Calculated properties

Sr2MgAu3Sb4 (space group P-4m2) by r2SCAN+rVV10 => cell volume per atom 26 Å^3/atom